Task: estimate the r2SCAN result for an isolated Ge impurity in orthorhombic IrSi.
Answer: ΔH_sol(Ge on Si site) -0.25 eV, heat of solution of germanium on the silicon sublattice at the solubility limit 0.02 eV, relaxation volume of Ge on the Si site 2.2 Å^3 and Ge–vacancy binding energy for Ge on the Si site 0.19 eV